U2SbN2 (P-3m1); r²SCAN; N(E) within ~0.2 eV of EF: 0.744 states/eV per atom; spin polarization near EF: 75.99 %; highest spin magnetic moment among all atomic sites: 1.401 μ_B
fcc palladium, +1.5% equibiaxial strain in (111); r²SCAN; N(E) within ~0.2 eV of EF: 2.159 states/eV per atom; Fermi-surface average of vF: 2.907 10⁵ m/s; strain energy Es: 4.813 meV per atom; ⟨σ∥⟩ (tension positive): 3.445 GPa
nickel disulphide (Pnnm, no. 58); PBEsol+SOC; N(E) within ~0.2 eV of EF: 0.764 states/eV per atom
VRuIrSi3 (Pmm2); r²SCAN; N(E) within ~0.2 eV of EF: 0.579 states/eV per atom